Computed values

| formula | symmetry | functional | result |
|---|---|---|---|
| rhombohedral Cs2PuTa3O12 | R-3m | r²SCAN | sizes of spin moments (with spin-orbit coupling, Pu) 1.08 μB |
| RbScO2 | P63/mmc | r2SCAN with spin–orbit coupling | valence spin splitting 0.00 meV; valence spin splitting coefficient α 0.00 eV Å; conduction spin splitting 0.00 meV; conduction spin splitting coefficient α 0.00 eV Å |